First-principles data

wurtzite GaN (P63mc), Sb on Ga's site, in its lowest form at each charge by HSEsol (remark: not checked against measurements) => relaxation volume in charge state +2 with the Fermi level at the valence band maximum 7.2 Å^3, relaxation volume at charge +2, Fermi level at the bottom of the conduction band 19.0 Å^3, change in formation energy per unit tensile biaxial strain in the (001) plane for charge state +2 with the Fermi level at the valence band maximum -210 meV/%, formation energy change per unit tensile strain under [100] uniaxial stress, q = +2, EF at the valence band maximum -70 meV/%
wurtzite AlN (P63mc), interstitial Ga, in the lowest form on its migration path by DFT (PBEsol) (remark: a rival form or path lies close; not checked against measurements) => relaxation volume in charge state +1 with the Fermi level at the valence band maximum 17.5 Å^3, relaxation volume at charge +1, Fermi level at the bottom of the conduction band 24.1 Å^3
rhombohedral LaAlO3 (R-3c), N on O's site, in its lowest form at each charge by HSE06 hybrid DFT (remark: rough, as the host's stress is far from linear; not checked against measurements) => relaxation volume in charge state +3 with the Fermi level at the valence band maximum 13.8 Å^3, relaxation volume at charge +3, Fermi level at the bottom of the conduction band 9.4 Å^3, change in formation energy per unit tensile biaxial strain in the (001) plane for charge state +3 with the Fermi level at the valence band maximum -318 meV/%, dE_f/dε for uniaxial stress ∥ [100] (ε > 0 in tension, q = +3, EF = E_VBM, min. over orientations) -129 meV/%, maximum strain derivative of the defect formation energy over orientations, uniaxial tension along [100], charge state +3, Fermi level at the VBM 10 meV/%
O1 Zn1, Li substituting for Zn complexed with F substituting for O, most favourable atomic arrangement for each defect charge by HSE06 hybrid DFT (remark: not checked against measurements) => V_rel (q = 0) 0.4 Å^3, biaxial strain coefficient of the formation energy, (001) plane, tensile strain positive, charge state q = 0 -13 meV/%, strain sensitivity of the defect formation energy under [100] uniaxial tensile stress, signed minimum over orientations (q = 0) -6 meV/%, strain derivative of the defect formation energy for uniaxial stress along [100] (tensile strain positive), charge state 0, maximum over defect orientations 1 meV/%